According to PBEsol, cesium gold scandium hydride (Cs2AuScH6) (space group Cm, No. 8) has an orientationally averaged effective hole mass (harmonic average) of 2.388 m₀.

At the PBEsol level, Mg2AgGaTe4 (space group I-42m) shows an orientationally averaged effective hole mass (harmonic average) of 0.292 m₀, a G_VRH of 13.77 GPa, an E_VRH of 37.22 GPa, an elastic tensor component C11 of 53.46 GPa and an elastic tensor component C12 of 36.63 GPa.

According to LDA, BiTeF (space group P3m1, No. 156) has an orientationally averaged effective hole mass (harmonic average) of 0.433 m₀.

According to r2SCAN+D3(BJ)-ATM, InSr2NaI4Br2 (space group P1, No. 1) has an orientationally averaged effective hole mass (harmonic average) of 3.591 m₀ and a maximum zone-centre vibrational frequency of the computational cell of 161.6 cm^-1.

At the PBEsol level, magnesium mercury zinc sulfide (MgHg2ZnS4) (space group R3m, No. 160) shows an orientationally averaged effective hole mass (harmonic average) of 0.210 m₀, a G_VRH of 18.48 GPa, an E_VRH of 50.45 GPa, an elastic tensor component C11 of 91.01 GPa and an elastic tensor component C12 of 48.51 GPa.

At the rev-vdW-DF2 level, AlSbSiSe (space group P3m1, No. 156) shows an orientationally averaged effective hole mass (harmonic average) of 0.320 m₀, a G_VRH of 16.31 GPa, an E_VRH of 40.75 GPa, an elastic tensor component C11 of 92.68 GPa, an elastic tensor component C12 of 21.60 GPa and an elastic tensor component C13 of 11.81 GPa.

According to WC, cesium cadmium tin chloride (Cs2CdSnCl6) (space group Fm-3m, No. 225) has an orientationally averaged effective hole mass (harmonic average) of 0.584 m₀.

At the LDA level, Mo3S5Te (space group Cm, No. 8) shows an orientationally averaged effective hole mass (harmonic average) of 0.883 m₀.

At the WC level, ZrSrO2Te (space group P4mm, No. 99) (remark: doubtful) shows an orientationally averaged effective hole mass (harmonic average) of 0.788 m₀.

At the LDA level, strontium indium tin oxide (SrIn2SnO6) (space group R-3, No. 148) (remark: doubtful) shows an orientationally averaged effective hole mass (harmonic average) of 2.117 m₀.

At the EV93 level, cesium scandium fluoride (Cs3ScF6) (space group I4/m, No. 87) shows an orientationally averaged effective hole mass (harmonic average) of 6.447 m₀.

According to SCAN, barium aluminum tantalum oxide (Ba2AlTaO6) (space group Fm-3m, No. 225) (remark: doubtful) has an orientationally averaged effective hole mass (harmonic average) of 1.220 m₀.

According to r2SCAN, cesium potassium selenide (CsKSe) (space group F-43m, No. 216) (remark: doubtful) has an orientationally averaged effective hole mass (harmonic average) of 2.382 m₀.

At the rVV10+SOC level, tin nickel fluoride (Sn2NiF6) (space group P-3, No. 147) shows an orientationally averaged effective hole mass (harmonic average) of 2.971 m₀, a maximum site-projected spin moment of 1.666 μ_B and a highest atom-resolved orbital moment mL in absolute value of 0.147 μ_B.

At the PBEsol level, Zn2CaSeO6 (space group R3, No. 146) (remark: doubtful) shows an orientationally averaged effective hole mass (harmonic average) of 4.784 m₀.

According to r2SCAN, SnMg4SSe4 (space group R3m, No. 160) has an orientationally averaged effective hole mass (harmonic average) of 0.710 m₀.

According to PBEsol, ZnSiN2 (space group R-3m, No. 166) has an orientationally averaged effective hole mass (harmonic average) of 0.667 m₀, a G_VRH of 127.7 GPa, an E_VRH of 327.7 GPa, an elastic tensor component C11 of 546.7 GPa and an elastic tensor component C12 of 133.7 GPa.

At the r2SCAN level, ZnAg2SiTe4 (space group I-42m) shows an orientationally averaged effective hole mass (harmonic average) of 0.187 m₀.

According to PBEsol, Pb3Mg3Se5Te (space group P3m1, No. 156) has an orientationally averaged effective hole mass (harmonic average) of 0.855 m₀.

At the HSEsol level, francium cesium chloride (FrCs3Cl4) (space group Cmmm, No. 65) (remark: doubtful) shows an orientationally averaged effective hole mass (harmonic average) of 1.534 m₀.

At the mBEEF level, titanium tin sulfide (Ti2SnS6) (space group P-3m1, No. 164) shows an orientationally averaged effective hole mass (harmonic average) of 0.946 m₀.

At the PBEsol level, YRa2AsO6 (space group Fm-3m, No. 225) (remark: doubtful) shows an orientationally averaged effective hole mass (harmonic average) of 1.710 m₀.

According to GFN1-xTB (tight binding), B7NAs6 (space group I-4m2) has an orientationally averaged effective hole mass (harmonic average) of 0.253 m₀.

At the r2SCAN level, ordered Sn0.25Si0.375Ge0.375 (space group Pm, No. 6) (remark: doubtful: the gap is so narrow that the bands may be inverted) shows an orientationally averaged effective hole mass (harmonic average) of 0.103 m₀.